First-principles data

Si monovacancy in the vicinity of the Si0.75Ge0.25(001)/SiO2 interface with Si0.75Ge0.25 biaxially strained to the Si lattice parameter, 2.0 Å into the Si0.75Ge0.25 from interface 2, at a site bonded to 4 Si, Fermi level at the VBM of Si0.75Ge0.25, against Si
functional: HISS
remark: one site in one model; the defect moves or rebonds away from this site; includes a wider rearrangement of the stack; not converged with the cell's size; not checked against measurements
E_form(q = 0): 2.54 eV
E_form(q = -1): 4.10 eV
E_form(q = -2): 5.64 eV

Ta2Si [No. 140]
functional: r²SCAN + spin-orbit coupling
remark: not checked against measurements
ρ₀λ product along a (constant mean free path approximation): 26.1 ×10⁻¹⁶ Ω m²
(ρ₀λ)_c, constant mean free path: 19.4 ×10⁻¹⁶ Ω m²
directionally averaged resistivity–mean free path product, constant-λ approximation: 23.4 ×10⁻¹⁶ Ω m²

amorphous SiO2 with one OH group to six Si
functional: HSE06 on r²SCAN+rVV10 cells
remark: the glass is a bond-switching model
theoretical E_g (tail states included): 7.50 eV

MoSi2 [No. 139], isolated [001] nanowire with a diameter of 0.63 nm, made, 18 atoms per unit cell, composition Mo6Si12, T = 300 K, transport along the wire axis
functional: RPBE on rescaled r²SCAN geometries
remark: not checked against measurements
ballistic conductance for a Fermi level shift of -0.2 eV: 3.26 G₀
ballistic conductance for a Fermi level shift of -0.1 eV: 4.35 G₀
ballistic conductance for a Fermi level shift of +0.1 eV: 2.81 G₀
ballistic conductance for a Fermi level shift of +0.2 eV: 2.75 G₀

zinc-blende-type Al0.75Sc0.25N alloyed with In at a cation fraction of 8.33%, fully relaxed, single Al32Sc12In4N48 SQS
functional: GGA-PBEsol
remark: not checked against measurements
a-axis lattice constant: 4.542 Å

reaction Co(EtCp)2(g) + Al(C2H5)3(g) → CoAl(s) + 2 cyclo[C(CHCH3)CHCHCHCH](g) + 2 C2H4(g) + C2H6(g) + 3/2 H2(g)
functional: optB88-vdW//rev-vdW-DF2
remark: this method missed its lab check, putting depositions too far uphill
electronic energy of reaction: 1.86 eV
free energy change of the reaction at 200 °C, 1 bar of each gas: -1.51 eV
free energy change of the reaction at 300 °C, 1 bar of each gas: -2.11 eV
free energy change of the reaction at 400 °C, 1 bar of each gas: -2.71 eV

reaction Mo((CH3)3CN)2(N(CH3)2)2* → Mo((CH3)3CN)2(CH3NCH2)(N(CH3)2)* + H* on Mo(110) precovered with 11.4 Si per nm², periodic surface cell of 1.75 square nanometres
functional: rev-vdW-DF2
remark: the barrier may be too high, as the path starts above the reactants' lowest state
C-H bond length in the transition state (breaking bond): 1.47 Å
absolute value of the transition-state imaginary frequency, frozen slab: 645 cm^-1
total net Bader charge of the adsorbed species in the TS geometry: -1.76 e
ΔZPE‡ (forward): -0.17 eV

amorphous indium-gallium oxide (1:5 In:Ga), H atom (of a hydroxyl; nearest O at 1.004 and 1.58 Å; its O has Ga at 1.88 Å (which has 5 O), Ga at 1.95 Å (6 O)) at interstitial H (charge -1; as a hydroxyl; nearest metals Ga at 2.3 Å, Ga at 2.4 Å, In at 2.6 Å, Ga at 2.8 Å and Ga at 3.0 Å)
functional: HSE06 on r²SCAN geometries
remark: such values missed their lab check, which had only other elements; a learned potential made the glass; metals trap two of the electrons, and in HSE06 such forms are almost never as stable as charge +1
²H NMR quadrupolar coupling parameter C_Q: 0.179 MHz
EFG tensor asymmetry: 0.08

gas-phase EI fragmentation InCl(OH2) + e⁻ → [In(OH2)]⁺ + Cl + 2e⁻
functional: PBE0-D3(BJ)//ωB97X-D3(BJ)
remark: not checked against measurements
0 K thermochemical threshold energy: 9.67 eV

bare Ru(0001) surface, RuO4 adsorbed on a full inhibitor layer of pivalic acid (bound by tBuCOOH → C5H9O2* + ½ H2; 3.8 per nm²), 1.57 nm² periodic slab model
functional: r²SCAN+rVV10
remark: the inhibitors move aside, over an unknown barrier
shortest O–Ru distance between the molecule and the surface (O in the molecule, Ru in the surface): 1.93 Å
height of the precursor's Ru relative to the undisturbed layer's topmost non-H atom: -2.3 Å
net Bader charge on the adsorbed molecule: -1.35 e

fluorinated bixbyite In2O3(111) with 3.4 bridging F/nm², after substituting 2 F for each of 2.3 O/nm², in-plane supercell area: 1.78 nm2
functional: r²SCAN+rVV10
remark: a rebuilt layer, which a real surface needn't reach
initial mean Bader charge of surface In later bonded to 1 added F: 1.95 e
⟨q_Bader⟩ after modification, surface In coordinated by 1 added F: 2.00 e
average bond length d_avg of unbroken back bonds to F and O (pre-modification, surface In that bonds to 1 added F): 2.184 Å
mean back-bond length after the modification step for surface indium bearing 1 added F (intact bonds to fluorine and oxygen only): 2.184 Å

bare RuAl(110), surface Ru atom (bonded to 6 Al and 4 Ru, and to Ge and Cl of the adsorbate; 0.2 Å above the adsorbate-free surface's top heavy atom) beside reacted GeCl4 (split into ClGe (on Ru) and 3 × Cl (on Al and Ru)), coverage 1.00 per nm²
functional: r²SCAN ΔSCF on r²SCAN+rVV10 geometries
remark: its lab check passed, but had no case like this; its calibration, in a metal, may not carry over; other products may be lower
binding energy of the Ru 3d5/2 photoemission line (zero at the Fermi level, calibrated using one measured line): 278.99 eV